{"compound": "(001)-oriented Sc4AsSe4 surface", "space_group": "#87", "system": "thickness t = 5.4 Å", "method": "BEEF-vdW", "remark": "doubtful: it includes the strain energy of another functional's geometry", "surface formation energy [J m⁻²]": 0.39}
{"compound": "(010)-oriented InAl3As3Sb surface", "space_group": "#8", "system": "thickness t = 8.3 Å", "method": "HSE", "surface formation energy [J m⁻²]": 0.64}
{"compound": "(100)-oriented Cs2AuH5 surface", "space_group": "#107", "system": "thickness t = 12.4 Å", "method": "HSEsol", "remark": "doubtful: it includes the strain energy of another functional's geometry", "surface formation energy [J m⁻²]": 0.15}
{"compound": "Ta3Al2C", "space_group": "P4132", "system": "(001) surface, 8.8 Å film", "method": "MS1", "remark": "doubtful: it includes the strain energy of another functional's geometry", "surface formation energy [J m⁻²]": 2.92}
{"compound": "(001)-oriented Ta6Nb5 surface", "space_group": "#12", "system": "thickness t = 6.2 Å", "method": "PET-OMAD-S (machine-learned potential)", "surface formation energy [J m⁻²]": 2.73}
{"compound": "(010)-oriented In4GaP4As surface", "space_group": "#44", "system": "thickness t = 4.1 Å", "method": "MACE-MPA-0 (machine-learned potential)", "surface formation energy [J m⁻²]": 0.47}
{"compound": "(110)-oriented Fe3Al5 surface", "space_group": "#123", "system": "thickness t = 10.4 Å", "method": "DFT-LDA", "remark": "doubtful: it includes the strain energy of another functional's geometry", "surface formation energy [J m⁻²]": 2.34}
{"compound": "(010)-oriented SrAu2SnS4 surface", "space_group": "#23", "system": "thickness t = 19.0 Å", "method": "GGA-PBEsol", "surface formation energy [J m⁻²]": 0.34}
{"compound": "TiIrCuAl", "space_group": "F-43m", "system": "(110) surface, 8.5 Å film", "method": "PET-OMAD-S (machine-learned potential)", "surface formation energy [J m⁻²]": 1.81}
{"compound": "(110)-oriented Pt3Pd2 surface", "space_group": "#139", "system": "thickness t = 5.8 Å", "method": "PET-OMat-S (machine-learned potential)", "surface formation energy [J m⁻²]": 1.79}
{"compound": "(010)-oriented Sc3P surface", "space_group": "#62", "system": "thickness t = 12.4 Å", "method": "r²SCAN", "surface formation energy [J m⁻²]": 1.58}
{"compound": "(110)-oriented La2ZnIn surface", "space_group": "#123", "system": "thickness t = 5.3 Å", "method": "HSE", "remark": "doubtful: it includes the strain energy of another functional's geometry", "surface formation energy [J m⁻²]": 0.86}
{"compound": "(10-10)-oriented CsMgBr3 surface", "space_group": "#194", "system": "thickness t = 19.6 Å", "method": "HSE", "surface formation energy [J m⁻²]": 0.08}
{"compound": "LiAuS2", "space_group": "C2/m", "system": "(100) surface, 16.8 Å film", "method": "MS0", "surface formation energy [J m⁻²]": 0.19}
{"compound": "(11-20)-oriented InAlSbAs surface", "space_group": "#156", "system": "thickness t = 13.0 Å", "method": "HSE", "surface formation energy [J m⁻²]": 0.50}
{"compound": "(100)-oriented Y5SnSe4 surface", "space_group": "#87", "system": "thickness t = 18.3 Å", "method": "r²SCAN", "surface formation energy [J m⁻²]": 0.78}
{"compound": "ScCoNiGe2", "space_group": "I-4m2", "system": "(100) surface, 3.8 Å film", "method": "HSE", "remark": "doubtful: it includes the strain energy of another functional's geometry", "surface formation energy [J m⁻²]": 1.54}
{"compound": "(010)-oriented Zr2Ta3Si4 surface", "space_group": "#14", "system": "thickness t = 13.6 Å", "method": "vdW-DF3-opt1", "remark": "doubtful: it includes the strain energy of another functional's geometry", "surface formation energy [J m⁻²]": 2.75}
{"compound": "(110)-oriented Pd2InGa surface", "space_group": "#123", "system": "thickness t = 8.7 Å", "method": "GGA-PBEsol", "surface formation energy [J m⁻²]": 0.99}
{"compound": "(110)-oriented RhPt5 surface", "space_group": "#123", "system": "thickness t = 3.9 Å", "method": "HSE", "remark": "doubtful: it includes the strain energy of another functional's geometry", "surface formation energy [J m⁻²]": 2.14}
{"compound": "(100)-oriented Y2Zn2Al surface", "space_group": "#127", "system": "thickness t = 6.9 Å", "method": "r²SCAN", "surface formation energy [J m⁻²]": 1.26}
{"compound": "(100)-oriented RuIn3 surface", "space_group": "#136", "system": "thickness t = 7.0 Å", "method": "MACE-MPA-0+D3(BJ) (machine-learned potential)", "surface formation energy [J m⁻²]": 1.50}
{"compound": "(110)-oriented SrGaTaO5 surface", "space_group": "#15", "system": "thickness t = 10.4 Å", "method": "MACE-MPA-0+D3(BJ) (machine-learned potential)", "surface formation energy [J m⁻²]": 1.10}
{"compound": "(100)-oriented KCaAs surface", "space_group": "#129", "system": "thickness t = 12.7 Å", "method": "DFT-LDA", "remark": "doubtful: it includes the strain energy of another functional's geometry", "surface formation energy [J m⁻²]": 0.55}